DFT results

At the RPBE//r²SCAN+rVV10 level, the reaction O-SiMe3* + H2O → O-H* + SiMe3(OH) (inhibitor's displacement; following O-H* + SiMe3(NMe2) → O-SiMe3* + HNMe2; the grafted Si is bonded to one O of the surface) on OH-terminated α-cristobalite SiO2(101), 4.9 single SiOH/nm² (lateral cell area of 1.63 nm²) (remark: not checked against measurements) shows an activation barrier from the adsorbed state of 1.84 eV, a ΔE‡ measured from the infinitely separated reactants of 1.49 eV and a reverse reaction barrier relative to the adsorbed product state of 1.79 eV.